Simulation summary

Task: estimate the DFT (r2SCAN) result for an O atom (bonded to 3 Ga and 1 Zn; 3.69 Å from the defect) at interstitial H (charge -1; as H on metal; nearest metals Zn at 1.6 Å, Zn at 1.7 Å, In at 3.2 Å, In at 3.4 Å and Zn at 3.4 Å) in low-density a-InGaZnO4 (ρ = 5.53 g/cm³) (remark: not checked against measurements; a learned potential made the glass; usually not the lowest form at this charge; without the cell's charged background, about 0.2 eV higher per unit of positive charge; with the core hole its sign may differ).
Answer: initial-state O 1s core-level shift (CLS) from the mean O binding energy in the defect-free film -0.48 eV and change in the atom's initial-state O 1s binding energy on introducing the defect 0.16 eV